First-principles data

Crystal & Space group & Method & Remark & Result \\
\hline
GaLaGe & P6/mmm & r2SCAN & - & basal-plane ρ_e-ph at 300 K 52.42 μΩ cm; phonon-limited electrical resistivity ρ_c at 300 K 82.61 μΩ cm; EPC constant λ 0.527; electron mean free path at 300 K 5.459 nm \\
NiRhSi4 & P4/mmm & LDA & doubtful & density of states within about 0.4 eV of the Fermi energy 0.237 states/eV per atom \\
ordered TaWSe3Te0.5S0.5 & Cm & r2SCAN+D3(BJ) & - & volume 21.6 Å³ per atom \\
VHf4S6Se4 & P3m1 & r2SCAN+D3(BJ) & - & formation energy per atom -1.57 eV/atom \\